intermetallic Na3In [#225], at the lattice parameters of Na3Hg by PET-OMat-S (machine-learned potential) (remark: without LO-TO splitting) -> highest Γ-point phonon frequency 145 1/cm